According to SevenNet-0 (machine-learned potential), ordered Hf₂.₅Zr₀.₅Ir₂Cu (C2/m) (remark: doubtful: it relaxed to a cell whose proportions differ from the given one's by over 8%) has an elastic Debye temperature of 154.6 K. At the PBEsol level, N substituting for O in LuCu6O8 (I4/mmm) (1 in 16) shows a density of states within about 0.4 eV of the Fermi level of 0.452 states/eV per atom. According to vdW-DF, ordered Zr₀.₄Ti₀.₆O (C2/m) has a density of states within about 0.4 eV of the Fermi level of 0.450 states/eV per atom. According to r2SCAN+SOC, Te substituting for S (next to 2 Sn and 1 Ta) in TaSn3S4Se4 (P2/m) (1 in 8) (remark: doubtful: it includes the strain energy of another functional's geometry) has a substitution energy of 0.9 eV. At the HSE06 level, Cu3Ag6Pd3Sn4 (Cm) shows a calculated band gap of 0.0 eV. According to HSE06, the (110) surface of HfTa3Si2 (Fmm2) (4.4 Å film) has a calculated band gap of 0.0 eV. According to r2SCAN, Ag₃Au₃CuIn₆Ni₂ (R3) has a density of states within about 0.4 eV of the Fermi level of 0.391 states/eV per atom and an energy of mixing from NiAuAgIn2 and CuAuAgIn2 in the P3m1 structure of -2.942 meV/atom. At the r2SCAN+D3(BJ) level, TiMoS4 (Cm) shows a formation energy of -1.2 eV/atom. According to vdW-DF3-opt1, a (100)-oriented surface of Ti₂Mo₃Si₃ (titanium molybdenum silicide) (Ibam) (9.6 Å slab) has a work function of 4.1 eV. At the r2SCAN level, a (100)-oriented surface of CaPdZn₂Ge (calcium palladium zinc germanide) (Imm2) (6.2 Å slab) (remark: doubtful: the cell's symmetry or starting geometry may have kept it from a lower structure) shows a density of states within about 0.2 eV of the Fermi level of 0.441 states/eV per atom. At the r2SCAN level, a (112̄0)-oriented surface of Mg-La-Pt-Al compound MgLaPt₄Al₂ (R3̄m) (10.7 Å slab) shows a mean distance to the nearest neighbour of 2.611 Å, a distance between the film's outermost nuclei of 9.396 Å and a shortest distance between two atoms of 2.472 Å. At the AM05 level, a Cd_In center in ordered LaPd₂In₀.₅Al₀.₅ (P3̄m1) (1 out of 4) (remark: doubtful: it includes the strain energy of another functional's geometry) shows a substitution energy of 0.3 eV. According to GW (G0W0@r2SCAN), a Te_Se[0] center in AgLaSeTe (P2₁/c) (cell size N_atoms = 32) has a calculated widest gap near the Fermi level of 1.228 eV and a calculated gap between filled and empty levels of 1.228 eV. At the r2SCAN level, a (101̄0)-oriented surface of Hf₆GaSb₂ (hafnium gallium antimonide) (P6̄2m) (19.4 Å slab) shows a surface energy of 1.7 J/m2. According to HSE06, a (100)-oriented OS₂Sb₂ surface (Cmc2₁) (7.7 Å slab) (remark: doubtful: the cells may differ in a second way, such as a distortion that only some of them made, so their differences needn't come from the stated change) has a calculated smallest direct gap of 2.152 eV. At the HSE06+D3 level, BrHIY (P3̄m1) (remark: doubtful: differences from other cells or methods may come from unequal k-meshes, smearings or other settings) shows a mean electron effective mass of 0.84 m_e. At the PBEsol level, a (112̄0) thin film of BaCdOS (≈8-Å-thick layer with the outermost Ba substituted by Sr, indices in the ordered crystal's lattice basis) shows an electron affinity of 2.9 eV. According to HSE06, a V_Rh[0] center (next to 2 In and 10 Rh) in Rh-In compound Rh₇In (Fm3̄m) (cell size N_atoms = 32) has a density of states within about 0.4 eV of the Fermi level of 0.724 states/eV per atom. According to r2SCAN, Sr₆TiO₈ (strontium titanium oxide) (Fm3̄m) has a formation energy of -3.1 eV/atom. According to PBEsol, ZrRhAs (zirconium rhodium arsenide) (F4̄3m) has a lowest optical phonon at the zone centre (negative if imaginary) of 196.1 cm⁻¹. At the PBEsol level, a (101̄0)-oriented surface of PbSnS₂ (lead tin sulfide) (P3̄m1) (11.9 Å slab) shows an electron affinity of 4.0 eV. According to HSE06, a (110)-oriented surface of Ti-Cu-Ga compound Ti₄CuGa₅ (P4/m) (4.4 Å slab) has a calculated band gap of 0.0 eV. According to r2SCAN+D3(BJ), a sheet of HfSe2 (R-3m) (1 layer) has an ionization energy of 5.9 eV. At the HISS level, a (010)-oriented surface of Sc₂MnNiO₆ (scandium manganese nickel oxide) (P2₁/c) (5.3 Å slab) (remark: not the ground state) shows an ionization energy of 7.5 eV.